According to EAM (force field), ZrNi2Cu (I-4m2) has a Voigt–Reuss–Hill shear modulus of 29.14 GPa, an E_Hill of 80.98 GPa, an elastic stiffness c11 of 136.0 GPa, an elastic stiffness c12 of 125.9 GPa, an elastic stiffness c13 of 105.8 GPa and an elastic stiffness c33 of 152.7 GPa. At the DFT-r2SCAN level, tetragonal barium disulfide (BaS₂) (I4/mcm, No. 140) (in the SrS₂ lattice) shows a mean nearest-neighbor separation of 2.414 Å and a ⟨d⟩ from the Ba site to its 8 NNs of 3.110 Å.